Simulation summary

[r2SCAN] GaAlO₃ [R32], V_O⁰ (site 2 of 2), 40-atom simulation cell, with respect to the elemental phases: formation energy = 5.42 eV